Sc2ZrAs2Se2 (Pmmm, orthorhombic), -1% biaxial strain in the (001) plane | DFT-PBE | DOS near E_F (about ±0.2 eV): 0.377 states/eV per atom